DFT results

MgYCuP<sub>2</sub> [P3m1, No. 156], (11-20) facet, 16.0 Å thick film
functional: HSE06
mean distance to the nearest neighbour: 2.507 Å
distance between the film's outermost nuclei: 14.27 Å
shortest distance between two atoms: 2.348 Å

MgMoO4 [C2/c], sheet, 2 layers
functional: PET-MAD-S 1.6+D3(BJ) (machine-learned potential)
cleavage energy: 0.43 J/m2

PdNi<sub>5</sub>Se<sub>8</sub> [I-4m2, No. 119], point defect V<sub>Ni</sub><sup>0</sup> (6-fold site), supercell of 28 atoms
functional: HSE06
density of states within about 0.4 eV of the Fermi level: 0.411 states/eV per atom

MoIr [Pmma, No. 51]
functional: MS1
remark: doubtful: it includes the strain energy of another functional's geometry
energy of formation: -0.32 eV/atom

iridium oxide (IrO<sub>2</sub>) [Pa-3, No. 205], point defect C<sub>O</sub>, substituted fraction x = 1/16
functional: r2SCAN
substitution energy: 3.10 eV

MnPd3Ga2 [P4/mmm], (110) surface, 4.4 Å film
functional: HSE06
work function: 4.59 eV

BaRh<sub>2</sub>SnAs [I4mm, No. 107], point defect P<sub>As</sub>, substituted fraction x = 1/5
functional: BEEF-vdW
remark: doubtful: it includes the strain energy of another functional's geometry
substitution energy: -0.52 eV

Mg<sub>2</sub>GaBiN<sub>4</sub> [Pmc2<sub>1</sub>, No. 26]
functional: PET-OMAD-S+D3(BJ) (machine-learned potential)
elastic Debye temperature: 443.2 K

PdAg4Sn [C2/m]
functional: r2SCAN
energy of formation: -0.07 eV/atom

TiZrCoSi<sub>2</sub> [F222, No. 22]
functional: SevenNet-l3i5 (machine-learned potential)
shear modulus (Hill average): 50.39 GPa
Young's modulus (Hill average): 135.7 GPa
Poisson's ratio (Hill average): 0.346
longitudinal speed of sound in a polycrystal: 6.231 km/s
transverse speed of sound in a polycrystal: 3.022 km/s
elastic Debye temperature: 407.3 K

Y<sub>6</sub>Au<sub>5</sub>Sn [Cmmm, No. 65], point defect Y<sub>i</sub><sup>0</sup>, vs. pure elements, 36 atoms/cell
functional: r2SCAN+SOC
defect formation energy: 2.57 eV

YMoN3 [Ama2], (100) surface, 7.4 Å film
functional: TASK
computed band gap: 2.42 eV